{"formula": "Fr4CmO4", "sg": "#12", "xc": "r2SCAN+rVV10", "electron density-of-states effective mass [m0]": 8.1, "electron effective density of states (Nc) at 300 K [cm^-3]": 5.8e+20, "spacing of the two lowest conduction bands in the spin channel of the CBM [eV]": 0.50, "effective mass of holes [m0]": 7.0, "mh* (DOS) [m0]": 8.1, "effective valence band density of states (300 K) [cm^-3]": 5.8e+20}
{"formula": "Sn4O(PO4)2", "sg": "#14", "xc": "r2SCAN", "electron density-of-states effective mass [m0]": 3.1, "electron effective density of states (Nc) at 300 K [cm^-3]": 1.4e+20, "energy of the next conduction band above the lowest one [eV]": 0.00, "effective mass of holes [m0]": 3.1, "mh* (DOS) [m0]": 4.8, "effective valence band density of states (300 K) [cm^-3]": 2.6e+20}
{"formula": "Sr3Ca3TiS8", "sg": "#166", "xc": "r2SCAN+rVV10", "electron density-of-states effective mass [m0]": 5.8, "electron effective density of states (Nc) at 300 K [cm^-3]": 3.5e+20, "energy of the next conduction band above the lowest one [eV]": 0.01, "effective mass of holes [m0]": 1.4, "mh* (DOS) [m0]": 2.3, "effective valence band density of states (300 K) [cm^-3]": 8.6e+19}
{"formula": "CrSnO4", "sg": "#14", "xc": "r2SCAN+U", "electron density-of-states effective mass [m0]": 2.1, "electron effective density of states (Nc) at 300 K [cm^-3]": 7.7e+19, "spacing of the two lowest conduction bands in the spin channel of the CBM [eV]": 0.21, "absolute energy difference between the majority- and minority-spin conduction band edges [eV]": 1.81, "effective mass of holes [m0]": 2.8, "mh* (DOS) [m0]": 3.1}
{"formula": "Cs3Li2CeCl9", "sg": "#164", "xc": "r2SCAN+rVV10", "electron density-of-states effective mass [m0]": 31, "electron effective density of states (Nc) at 300 K [cm^-3]": 4.4e+21, "energy of the next conduction band above the lowest one [eV]": 0.18, "effective mass of holes [m0]": 2.9, "mh* (DOS) [m0]": 6.4, "effective valence band density of states (300 K) [cm^-3]": 4.1e+20}
{"formula": "KLaS2", "sg": "P63/mmc", "xc": "r2SCAN+rVV10", "electron density-of-states effective mass [m0]": 1.7, "electron effective density of states (Nc) at 300 K [cm^-3]": 5.3e+19, "energy of the next conduction band above the lowest one [eV]": 0.26, "effective mass of holes [m0]": 1.7, "mh* (DOS) [m0]": 6.1, "effective valence band density of states (300 K) [cm^-3]": 3.8e+20}
{"formula": "ZnTeO4", "sg": "C2/c", "xc": "r2SCAN", "electron density-of-states effective mass [m0]": 0.36, "electron effective density of states (Nc) at 300 K [cm^-3]": 5.5e+18, "energy of the next conduction band above the lowest one [eV]": 2.74, "effective mass of holes [m0]": 3.6, "mh* (DOS) [m0]": 11, "effective valence band density of states (300 K) [cm^-3]": 9.4e+20}
{"formula": "BeFe2PaO6", "sg": "P1", "xc": "r2SCAN+U", "electron density-of-states effective mass [m0]": 19, "electron effective density of states (Nc) at 300 K [cm^-3]": 2e+21, "spacing of the two lowest conduction bands in the spin channel of the CBM [eV]": 0.11, "effective mass of holes [m0]": 21, "mh* (DOS) [m0]": 15, "effective valence band density of states (300 K) [cm^-3]": 1.4e+21}
{"formula": "C4H8Cl3MnN", "sg": "#36", "xc": "r2SCAN+rVV10", "electron density-of-states effective mass [m0]": 12, "electron effective density of states (Nc) at 300 K [cm^-3]": 1.1e+21, "spacing of the two lowest conduction bands in the spin channel of the CBM [eV]": 0.00, "effective mass of holes [m0]": 4.6, "mh* (DOS) [m0]": 6.5, "effective valence band density of states (300 K) [cm^-3]": 4.2e+20}
{"formula": "C10H12S3", "sg": "#12", "xc": "r2SCAN+rVV10", "electron density-of-states effective mass [m0]": 7.1, "electron effective density of states (Nc) at 300 K [cm^-3]": 4.7e+20, "energy of the next conduction band above the lowest one [eV]": 0.02, "effective mass of holes [m0]": 6.9, "mh* (DOS) [m0]": 5.6, "effective valence band density of states (300 K) [cm^-3]": 3.3e+20}
{"formula": "NaCaLaCl6", "sg": "P-31c", "xc": "r2SCAN+rVV10", "electron density-of-states effective mass [m0]": 44, "electron effective density of states (Nc) at 300 K [cm^-3]": 7.3e+21, "energy of the next conduction band above the lowest one [eV]": 0.00, "effective mass of holes [m0]": 2.7, "mh* (DOS) [m0]": 3.6, "effective valence band density of states (300 K) [cm^-3]": 1.7e+20}
{"formula": "GdOBr", "sg": "P4/nmm", "xc": "r2SCAN+rVV10", "electron density-of-states effective mass [m0]": 4.1, "electron effective density of states (Nc) at 300 K [cm^-3]": 2.1e+20, "spacing of the two lowest conduction bands in the spin channel of the CBM [eV]": 0.13, "effective mass of holes [m0]": 1.9, "mh* (DOS) [m0]": 2.1, "effective valence band density of states (300 K) [cm^-3]": 7.7e+19}
{"formula": "RbCoRuF6", "sg": "#2", "xc": "r2SCAN+U", "electron density-of-states effective mass [m0]": 24, "electron effective density of states (Nc) at 300 K [cm^-3]": 2.9e+21, "spacing of the two lowest conduction bands in the spin channel of the CBM [eV]": 0.00, "absolute energy difference between the majority- and minority-spin conduction band edges [eV]": 0.98, "effective mass of holes [m0]": 5.9, "mh* (DOS) [m0]": 5.7}
{"formula": "potassium iodate", "sg": "#161", "xc": "r2SCAN", "electron density-of-states effective mass [m0]": 1.2, "electron effective density of states (Nc) at 300 K [cm^-3]": 3.2e+19, "energy of the next conduction band above the lowest one [eV]": 0.00, "effective mass of holes [m0]": 1.2, "mh* (DOS) [m0]": 1.1, "effective valence band density of states (300 K) [cm^-3]": 2.9e+19}
{"formula": "Ag2Sc2PaS6", "sg": "C2/m", "xc": "r2SCAN", "electron density-of-states effective mass [m0]": 5.4, "electron effective density of states (Nc) at 300 K [cm^-3]": 3.2e+20, "spacing of the two lowest conduction bands in the spin channel of the CBM [eV]": 0.00, "effective mass of holes [m0]": 9.6, "mh* (DOS) [m0]": 6.9, "effective valence band density of states (300 K) [cm^-3]": 4.6e+20}
{"formula": "Sn3Bi4", "sg": "#215", "xc": "r2SCAN+rVV10", "electron density-of-states effective mass [m0]": 0.063, "electron effective density of states (Nc) at 300 K [cm^-3]": 4e+17, "energy of the next conduction band above the lowest one [eV]": 0.06, "effective mass of holes [m0]": 0.37, "mh* (DOS) [m0]": 2.1, "effective valence band density of states (300 K) [cm^-3]": 7.4e+19}